DFT results

According to r2SCAN+rVV10 with HSE06 band edges, the SnO (001)/Sr₂B₂O₅ (001) interface has a valence band step from Sr₂B₂O₅ to SnO of 2.34 eV and a conduction band step from Sr₂B₂O₅ to SnO of -3.59 eV.

At the r2SCAN+rVV10 with HSE06 band edges level, the Sb₂Te₃ (0001)/GeS (100) interface shows a valence band step from GeS to Sb₂Te₃ of 0.329 eV and a conduction band step from GeS to Sb₂Te₃ of -1.15 eV.

At the r2SCAN+rVV10 with HSE06 band edges level, the tetragonal GeO₂ (110)/AlSb (110) interface shows a valence band step from AlSb to GeO₂ of -3.32 eV and a conduction band step from AlSb to GeO₂ of -1.12 eV.

At the r2SCAN+rVV10 with HSE06 band edges level, F-43m BeTe(110) on I4/mmm Ba2ZnN2(001) shows a valence band step from Ba₂ZnN₂ to BeTe of -1.59 eV and a conduction band step from Ba₂ZnN₂ to BeTe of -0.393 eV.

According to r2SCAN+rVV10 with HSE06 band edges, the Sc₄C₃ (110)/AlSb (110) interface has a valence band step from AlSb to Sc₄C₃ of 0.696 eV and a conduction band step from AlSb to Sc₄C₃ of 0.111 eV.

According to r2SCAN+rVV10 with HSE06 band edges, the RbTmO₂ (0001)/CuInSe₂ (101) interface (remark: 4f levels left out) has a valence band step from CuInSe₂ to RbTmO₂ of 0.0511 eV and a conduction band step from CuInSe₂ to RbTmO₂ of 4.43 eV.

According to r2SCAN+rVV10 with HSE06 band edges, the BaCu₂S₂ (101)/Ge (111) interface has a valence band step from Ge to BaCu₂S₂ of -1.02 eV and a conduction band step from Ge to BaCu₂S₂ of 0.339 eV.

At the r2SCAN+rVV10 with HSE06 band edges level, the HfS₂ (0001)/GaGeTe (0001) interface, fit 2 shows a valence band step from GaGeTe to HfS₂ of -1.56 eV and a conduction band step from GaGeTe to HfS₂ of -0.519 eV.

At the r2SCAN+rVV10 with HSE06 band edges level, the Mg₂Si (110)/Ca₃SiO (001) interface shows a valence band step from Ca₃SiO to Mg₂Si of -1.01 eV and a conduction band step from Ca₃SiO to Mg₂Si of -1.03 eV.

According to r2SCAN+rVV10 with HSE06 band edges, the AlInN₂ (010) [wurtzite (10-10)]/V₂O₅ (001) interface has a valence band step from V₂O₅ to AlInN₂ of 1.71 eV and a conduction band step from V₂O₅ to AlInN₂ of 1.39 eV.

According to r2SCAN+rVV10 with HSE06 band edges, the ZnIn₂Te₄ (100)/SnSe (010) (Cmcm) interface has a valence band step from SnSe to ZnIn₂Te₄ of -1.38 eV and a conduction band step from SnSe to ZnIn₂Te₄ of -0.421 eV.

According to r2SCAN+rVV10 with HSE06 band edges, the KMgF₃ (100)/orthorhombic BaTiO₃ (100) interface has a valence band step from BaTiO₃ to KMgF₃ of -3.90 eV and a conduction band step from BaTiO₃ to KMgF₃ of 2.38 eV.

At the r2SCAN+rVV10 with HSE06 band edges level, the Zr₂N₂S (10-10)/hexagonal MoTe₂ (0001) interface, fit 2 shows a valence band step from MoTe₂ to Zr₂N₂S of -0.416 eV and a conduction band step from MoTe₂ to Zr₂N₂S of -0.194 eV.

At the r2SCAN+rVV10 with HSE06 band edges level, the LiO (0001)/rhombohedral Al₂O₃ (01-12) interface shows a valence band step from Al₂O₃ to LiO of 1.52 eV and a conduction band step from Al₂O₃ to LiO of -2.32 eV.

At the r2SCAN+rVV10 with HSE06 band edges level, the Ca₂Nb₂O₇ (110)/BaSnO₃ (110) interface shows a valence band step from BaSnO₃ to Ca₂Nb₂O₇ of 1.52 eV and a conduction band step from BaSnO₃ to Ca₂Nb₂O₇ of 1.87 eV.

At the r2SCAN+rVV10 with HSE06 band edges level, the SnF₄ (001)/AgInTe₂ (001) interface shows a valence band step from AgInTe₂ to SnF₄ of -5.47 eV and a conduction band step from AgInTe₂ to SnF₄ of -0.720 eV.

According to r2SCAN+rVV10 with HSE06 band edges, the SrMg₂As₂ (0001)/MnPS₃ (001) interface has a valence band step from MnPS₃ to SrMg₂As₂ of 2.22 eV and a conduction band step from MnPS₃ to SrMg₂As₂ of 1.09 eV.

According to r2SCAN+rVV10 with HSE06 band edges, the Sb₂S₃ (100)/Pb₂O₃ (100) interface has a valence band step from Pb₂O₃ to Sb₂S₃ of 1.35 eV and a conduction band step from Pb₂O₃ to Sb₂S₃ of 1.14 eV.

According to r2SCAN+rVV10 with HSE06 band edges, the RuP₂ (010)/cubic LaAlO₃ (110) interface has a valence band step from LaAlO₃ to RuP₂ of 1.72 eV and a conduction band step from LaAlO₃ to RuP₂ of -2.10 eV.

According to r2SCAN+rVV10 with HSE06 band edges, the TeO₃ (01-12)/rhombohedral Al₂O₃ (01-12) interface has a valence band step from Al₂O₃ to TeO₃ of -0.0728 eV and a conduction band step from Al₂O₃ to TeO₃ of -5.12 eV.

According to r2SCAN+rVV10 with HSE06 band edges, the SrN₂O₆ (110)/CuAlTe₂ (110) interface has a valence band step from CuAlTe₂ to SrN₂O₆ of -4.80 eV and a conduction band step from CuAlTe₂ to SrN₂O₆ of -1.13 eV.

According to r2SCAN+rVV10 with HSE06 band edges, the cubic PbTiO₃ (100)/PbZrO₃ (100) interface has a valence band step from PbZrO₃ to PbTiO₃ of -0.263 eV and a conduction band step from PbZrO₃ to PbTiO₃ of -1.09 eV.

According to r2SCAN+rVV10 with HSE06 band edges, the BeTe (100)/tetragonal BaTiO₃ (100) interface, fit 2 has a valence band step from BaTiO₃ to BeTe of 2.74 eV and a conduction band step from BaTiO₃ to BeTe of 1.84 eV.

According to r2SCAN+rVV10 with HSE06 band edges, Pm-3m RbCaF3(110) on R-3m TlBiTe2(10-14) has a valence band step from TlBiTe₂ to RbCaF₃ of -5.13 eV and a conduction band step from TlBiTe₂ to RbCaF₃ of 3.39 eV.

At the r2SCAN+rVV10 with HSE06 band edges level, P-3m1 Ho2O2Se(01-11) on P4/nmm CaHCl(001) (remark: 4f levels left out) shows a valence band step from CaHCl to Ho₂O₂Se of 1.94 eV and a conduction band step from CaHCl to Ho₂O₂Se of -0.0209 eV.

According to r2SCAN+rVV10 with HSE06 band edges, R3m InSe(0001) on P63/mmc WS2(0001) has a valence band step from WS₂ to InSe of -0.203 eV and a conduction band step from WS₂ to InSe of -0.583 eV.

According to r2SCAN+rVV10 with HSE06 band edges, the ZnGa₂O₄ (100)/Ge (100) interface has a valence band step from Ge to ZnGa₂O₄ of -3.57 eV and a conduction band step from Ge to ZnGa₂O₄ of 0.179 eV.

According to r2SCAN+rVV10 with HSE06 band edges, Pbca PdS2(001) on P4mm BaTiO3(110), fit 2 has a valence band step from BaTiO₃ to PdS₂ of 2.60 eV and a conduction band step from BaTiO₃ to PdS₂ of 0.218 eV.

At the r2SCAN+rVV10 with HSE06 band edges level, the Gd₂O₃ (110)/Ga₂Se₃ (010) interface (remark: 4f levels left out) shows a valence band step from Ga₂Se₃ to Gd₂O₃ of -2.21 eV and a conduction band step from Ga₂Se₃ to Gd₂O₃ of 1.13 eV.

At the r2SCAN+rVV10 with HSE06 band edges level, the LuN (100)/trigonal SiO₂ (01-11) interface shows a valence band step from SiO₂ to LuN of 3.80 eV and a conduction band step from SiO₂ to LuN of -3.00 eV.

According to r2SCAN+rVV10 with HSE06 band edges, the InVO₄ (001)/Ge₃N₄ (10-10) interface has a valence band step from Ge₃N₄ to InVO₄ of -0.897 eV and a conduction band step from Ge₃N₄ to InVO₄ of -0.0722 eV.

According to r2SCAN+rVV10 with HSE06 band edges, the AlO₂H (100)/CdZnTe₂ (001) [zincblende (100)] interface has a valence band step from CdZnTe₂ to AlO₂H of -3.52 eV and a conduction band step from CdZnTe₂ to AlO₂H of 2.81 eV.